DFT results

CaPtGe (Pnma), r2SCAN structure, axes b < a < c by r²SCAN + spin-orbit coupling → ballistic conductance per area (across the (001) plane) 0.339 ×10¹⁵ S/m², ballistic conductance per area (across the (100) plane) 0.304 ×10¹⁵ S/m², ballistic conductance per area (across the (010) plane) 0.480 ×10¹⁵ S/m², ballistic conductance per area (across the (110) plane) 0.451 ×10¹⁵ S/m², ballistic conductance per area (across the (101) plane) 0.362 ×10¹⁵ S/m², ballistic conductance per area (across the (011) plane) 0.460 ×10¹⁵ S/m²